Computed values

| formula | space group | case | theory | remark | result |
|---|---|---|---|---|---|
| YCu4P2 | P42/mnm | (001) surface, 5.6 Å film | DFT (r2SCAN) | - | surface energy 1.35 J/m^2 |
| TiNb2As | I-4 | - | SevenNet-l3i5 (machine-learned potential) | without LO-TO splitting | highest Γ-point phonon frequency 261 cm-1 |
| HfCr2Al5 | C2/m | Y substituting for Hf, 1 in 4 | DFT (r2SCAN) | - | near-Fermi-level density of states (DOS, window half-width ≈ 0.4 eV) 0.387 states/eV per atom; spin polarization around the Fermi energy -10.77 %; M_tot per cell 26.09 Bohr magnetons; largest on-site spin moment 3.280 Bohr magnetons |
| Hf2STe3 | No. 12 | neutral Hf vacancy (VHf) (8-fold site), 36-atom supercell, elemental reference states | rVV10 | - | formation energy 4.05 eV |
| CaLa2NSn | No. 10 | N-site S (SN), 1 out of 6 | DFT (LDA) | - | near-Fermi-level density of states (DOS, window half-width ≈ 0.4 eV) 0.582 states/eV per atom |
| SrY3Zn4 | P4/mmm | neutral Y vacancy (site 2 of 3), 32-atom cell, from the pure elements | r²SCAN+SOC | doubtful: it includes the strain energy of another functional's geometry | formation energy 1.93 eV |
| Pt2Si | P31m | Sn substituting for Pt (11-fold site), 1 in 18 | DFT (r2SCAN) | doubtful: the cell's symmetry or starting geometry may have kept it from a lower structure | substitution energy E_sub 2.06 eV |
| Ga2B2P3Sb | P1 | - | DFT (r2SCAN) | - | unit cell dimension a 7.277 Å; b-axis length 8.301 Å; cell parameter along the c axis 9.599 Å |
| Pb3S2Se | No. 11 | - | DFT (r2SCAN) | doubtful | electron effective mass 0.16 m₀ |
| O6Ru2Sr | No. 162 | O-site N (NO), 1 out of 18 | DFT-PBEsol | - | substitution energy E_sub 2.80 eV |
| Au3InSc2 | No. 164 | neutral Sc vacancy (VSc) (next to 8 Au and 6 In), 36-atom supercell, elemental reference states | DFT-PBEsol | - | formation energy 2.74 eV |
| CoPd | No. 166 | (10-11) slab, 9.1-Å-thick slab | GAM | - | net magnetization 1.09 μB/atom |
| Sc4Ru3Si | - | (110) film, about 9 Å thick (on the ordered crystal's own axes), with Ni for the outermost Ru | DFT (r2SCAN) | - | near-Fermi-level density of states (DOS, window half-width ≈ 0.2 eV) 0.589 states/eV per atom |
| Heusler Co2GeMn | - | Ge-site Ta (TaGe), dopant: Ta, 25% | DFT (LDA) | - | near-Fermi-level density of states (DOS, window half-width ≈ 0.4 eV) 0.617 states/eV per atom; spin polarization around the Fermi energy -5.97 %; M_tot per cell 20.81 Bohr magnetons; largest on-site spin moment 3.157 Bohr magnetons |
| Hg6SSe4Te | No. 8 | - | Stillinger-Weber (force field) | - | polycrystalline shear wave velocity 1.512 km s⁻¹; θ_D^el 165.6 K |
| Br4FeNa2 | No. 65 | Br-site Cl (ClBr) (5-fold site), dopant: Cl, 25% | PBEsol+SOC | - | M_tot per cell 3.998 Bohr magnetons; largest on-site spin moment 3.492 Bohr magnetons; maximum on-site orbital magnetic moment (absolute value) 0.139 Bohr magnetons |
| AsBa3Sr | No. 166 | - | r²SCAN+SOC | - | near-Fermi-level density of states (DOS, window half-width ≈ 0.4 eV) 1.026 states/eV per atom |
| CoGaPdTi | No. 119 | Ga-site Pb (PbGa), 1 out of 8 | HISS | - | near-Fermi-level density of states (DOS, window half-width ≈ 0.4 eV) 0.302 states/eV per atom |
| MgRh2Pt | P4/mmm | Cu substituting for Rh, 1 in 16 | hybrid DFT (HSE06) | - | near-Fermi-level density of states (DOS, window half-width ≈ 0.4 eV) 0.503 states/eV per atom |
| CoHf3Sb2Zr3 | No. 189 | neutral Sb vacancy (VSb), 27-atom supercell, elemental reference states | r²SCAN+SOC | doubtful: it includes the strain energy of another functional's geometry | formation energy 4.41 eV |
| MgMnPd6 | No. 107 | - | DFT-PBEsol | without LO-TO splitting | highest Γ-point phonon frequency 265 cm-1 |
| La6InSn2 | P-62m | - | r²SCAN+D3(BJ)-ATM | - | heat of formation -0.63 eV atom⁻¹ |
| NiSe4Y5 | No. 87 | (001) slab, 11.4-Å-thick slab | DFT (r2SCAN) | - | surface energy 0.68 J/m^2 |
| Co4NiRu | No. 38 | (010) slab, 3.8-Å-thick slab | DFT (r2SCAN) | - | net magnetization 1.82 μB/atom |
| Li2YO6I | R-3 | - | hybrid DFT (HSE06) | - | heat of formation -1.80 eV atom⁻¹ |
| Al2AsCuSe2 | No. 119 | - | hybrid DFT (HSE06) | - | calculated energy band gap 1.85 eV |
| C2N5Zr7 | No. 12 | neutral Zr vacancy (VZr) (site 4 of 4), simulation box of 42 atoms | OFR2 | - | near-Fermi-level density of states (DOS, window half-width ≈ 0.4 eV) 0.242 states/eV per atom |
| VFe2Sn3 | Cmmm | - | DFT-PBEsol | - | mean atomic volume 18.0 A^3/atom |
| Al3GeMnSiY3 | No. 174 | - | WC | doubtful: it includes the strain energy of another functional's geometry | heat of formation -0.67 eV atom⁻¹ |
| ScAuAg | P4/nmm | (100) surface, 5.3 Å film | hybrid DFT (HSE06) | doubtful: it includes the strain energy of another functional's geometry | surface energy 1.60 J/m^2 |
| BaHfO6PbZr | No. 8 | - | DSH | - | calculated energy band gap 5.60 eV |
| ilmenite-type magnesium metagermanate | No. 148 | Ge-site Ru (RuGe), dopant: Ru, 25% | DFT (r2SCAN) | - | M_tot per cell 2 Bohr magnetons; largest on-site spin moment 1.562 Bohr magnetons |